Simulation summary

Crystal & Case & Functional & Remark & Result \\
\hline
fluorinated (001) surface of monoclinic ZrO$_{2}$ with 7.5 bridging F per nm² & recoil ejection of ZrF from the surface, outward normal kick, whole ZrF moiety with shared ligands, anchored by 4 Zr-O, 1 Zr-F and 1 F-Zr bonds, Zr 1.14 Å below the highest atom, 1.07 nm² cell, 0 K & r2SCAN meta-GGA & not checked against measurements & frozen-atom removal energy (to take neutral ZrF far away with every atom frozen) 19.84 eV \\
surface-bound Al(C$_{2}$H$_{5}$)F on aluminum-terminated Ni$_{2}$Al$_{3}$(10-11) & - & rev-vdW-DF2 & this method missed its lab check & formation energy (against Al(s), CH4(g), HF(g) and H2(g)) -1.13 eV \\
the reaction MoBr4* → MoBr3* + Br* on Si-terminated Mo3Si(110) precovered with 7.4 Br per nm² & 1.35 nm² cell & harmonic transition-state theory on r2SCAN+rVV10//rev-vdW-DF2 & the same calculation in rev-vdW-DF2 missed its lab check on clean surfaces' barriers; may be too fast, as any rise to the separated fragments isn't counted & log10 of the forward rate constant in s⁻¹ (200 °C) -16.1; log10 of the forward rate constant in s⁻¹ (300 °C) -11.6; log10 of the forward rate constant in s⁻¹ (400 °C) -8.4; log10 of the reaction probability per collision from the gas (300 °C, if the layer doesn't block it) -24.8 \\
stibnite (Sb$_{2}$S$_{3}$) & As$_{\mathrm{S}}$, Wyckoff position 4c, coordinated by 3 Sb at an average distance of 2.72 Å & r2SCAN+rVV10 with HSE06 band edges & an unsure finite-size correction; this method missed its lab check & transition level above valence band (+5/-1) 0.64 eV; transition level below conduction band (+5/-1) 1.19 eV \\
bare Ir(111) & band of the C-H stretch of CH3 bonded to N (the lower in wavenumber of 2 such; 3 modes per cell) at the reacting site after the step Ti(NMe2)4 → Ti(NMe2)3* + NMe2*, 1.0 nm² cell & rev-vdW-DF2 & such values missed their lab check in r2SCAN+rVV10; the product may have lower forms & harmonic wavenumber (intensity-weighted mean) 2810 cm-1 \\
the reaction Ru(Me-amd)2(CO)2* → Ru(CH3NC(CH3)NCH2)(Me-amd)(CO)2* + H* on Al-terminated RuAl(100) precovered with 2.5 CH3 per nm² & 1.61 nm² cell, Me-amd: N,N'-dimethylacetamidinate & r2SCAN+rVV10//rev-vdW-DF2 & the same calculation in rev-vdW-DF2 missed its lab check on clean surfaces' barriers; the barrier may be far too high, as the path may not begin at the reactant's lowest pose; any barrier to entering the layer is left out & energy of the transition state relative to the gas-phase reactant -1.19 eV \\
reconstructed hydroxylated tetragonal SrTiO$_{3}$(001) with SrO termination, μ2-OH bridging two Sr plus lattice OH, after substitution of 3.3 OH/nm² by F & A = 1.21 nm² per surface cell & HSE06//r2SCAN+rVV10 & - & highest occupied level of the slab's upper half (relative to vacuum) -6.82 eV; lowest unoccupied level of the slab's upper half (relative to vacuum) -3.13 eV \\
β-Si$_{3}$N$_{4}$ & (Hf$_{\mathrm{Si}}$–O$_{\mathrm{i}}$) defect complex, spin magnetic moments of 0 and 1 μB in charge states 0 and -1, respectively & HISS & a lower electronic state was found; one charge is never the lowest (negative U); the carrier changes its orbital on the way; one vibration describes it poorly; such barriers missed their lab check, and real ones can be far lower & Marcus capture barrier (electron capture at charge 0) 0.01 eV; classical capture barrier from the configuration-coordinate curves (hole capture at charge -1) 0.00 eV; Marcus capture barrier (hole capture at charge -1) 0.00 eV \\
the aqueous cleavage of the Si-O bond of Si(OH)2F-OH by water & 3 further explicit waters, in pure water, associative path & PBE0-D3(BJ)/SMD//B3LYP-D4 & this method missed its lab check & Gibbs energy barrier at 25 °C (largest rise from the reactants or any minimum reached first) 52.6 kJ/mol; log10 of the Eyring rate per bond in s⁻¹ (25 °C, in pure water) 3.6 \\
a-GaZnO (Ga:Zn = 5:1) & Zn atom (bonded to 5 O; to 4 O without the defect; 2.50 Å from the defect) at interstitial H (charge -1; as a hydroxyl; nearest metals Ga at 2.2 Å, Zn at 2.5 Å, Ga at 2.5 Å, Ga at 2.7 Å and Ga at 3.1 Å) & r2SCAN meta-GGA & not checked against measurements; a learned potential made the glass; metals trap two of the electrons; includes a lasting rearrangement of the glass; without the cell's charged background, about 0.2 eV higher per unit of positive charge; with the core hole its sign may differ & initial-state Zn 1s binding-energy shift (relative to its element's mean in the defect-free film) -0.01 eV; initial-state Zn 1s binding-energy shift (relative to the same atom without the defect) -0.16 eV \\
a single Bi adatom at an A step (with a square microfacet) of Pd(111) & - & r2SCAN+rVV10 & the slab's magnetism may be an artefact & energy at the step's foot relative to the terrace -0.889 eV \\
an intermediate of the gas-phase protolysis MoOCl3 + N2H4 → MoO(NH2NH)Cl2 + HCl & doublet, whose only reacting bonds are the old H-N and the new Mo-N, off the path & ωB97X-D3(BJ) & - & Mo-Cl distance (bond that the reaction breaks) 3.97 Å; Mo-Cl Mayer bond order (bond that the reaction breaks) 0.03; H-N distance (bond that the reaction breaks) 1.09 Å; H-N Mayer bond order (bond that the reaction breaks) 0.75; Mo-N distance (bond that the reaction forms) 2.10 Å; Mo-N Mayer bond order (bond that the reaction forms) 1.25 \\
HfF4(100) & reaction Hf* + 4 F* + 4 NH3(g) → Hf vacancy + Hf(NH2)4(g) + 4 HF(g) at a top Hf atom (originally bonded to 6 F), 1.52 nm² cell & HSE06-D3(BJ)//r2SCAN+rVV10 & r2SCAN+rVV10 missed its lab check on which materials etch & overall reaction energy per atom removed 7.96 eV \\
a-GaZnO (Ga:Zn = 1:5) & O atom (bonded to 1 Ga and 3 Zn; 2.73 Å from the defect) at an O vacancy (charge 0; the missing O was bonded to 5 Zn; nearest metals Zn at 1.9 Å, Zn at 2.0 Å, Zn at 2.1 Å, Zn at 2.4 Å and Zn at 2.6 Å) & HSE06 on r2SCAN geometries & such values missed their lab check; a learned potential made the glass & quadrupole coupling C_Q of ¹⁷O -3.24 MHz \\
wurtzite GaN & (Mg$_{\mathrm{Ga}}$–Mn$_{\mathrm{Ga}}$) defect complex, charge -1, spin 2, about Cs symmetry, nucleus: Ga with 4 N at 1.95 to 1.96 Å, 3.17 Å from the atom with the most spin, mean of 2 alike & PBEsol on HSE06 geometries & the isotropic part lacks core polarization & isotropic ⁶⁹Ga hyperfine coupling a 12.4 MHz; axial ⁶⁹Ga hyperfine coupling b (A∥ = a + 2b) 0.72 MHz \\
HF-modified AlN(0001) (2.0 HF adsorbed per nm², top Al initially 75% NH$_{2}$-capped and 25% NH$_{3}$-capped) & removal of one surface atom as NH3(g), A = 1.00 nm² per surface cell & HSE06//r2SCAN+rVV10 & not checked against measurements; an upper bound; the polar slab has an unscreened field & removal energy (at the easiest site found, with any ligands taken from the surface) 0.22 eV \\